compound & space group & functional & remark & volume [Å³/atom] \\
\hline
monoclinic Ti₃RhCo₈ & P2/m, No. 10 & DFT-r2SCAN & doubtful & 11.9 \\
monoclinic Sc₂TeSeCl₂ & C2/c, No. 15 & HSE06+D3 & - & 27.2 \\
monoclinic Cd₂HgSeTe₂ & Cm, No. 8 & DFT-HSE06 & - & 33.2 \\
triclinic Fe₄Pt₃Pd & P-1, No. 2 & PET-OMat-S (machine-learned potential) & - & 13.9 \\
tetragonal CaTiIr₂Ge & I-4m2, No. 119 & PET-OMAD-S (machine-learned potential) & - & 18.1 \\
orthorhombic MgZn₂O₃ & Pmn2₁, No. 31 & PET-MAD-S 1.6 (machine-learned potential) & - & 11.8 \\
orthorhombic Bi₃InTe₆ & Cmc2₁, No. 36 & PET-OMat-S (machine-learned potential) & - & 37.0 \\
trigonal Ti₆SiC₂F₆ & P-31m, No. 162 & r2SCAN+D3(BJ) & - & 12.0 \\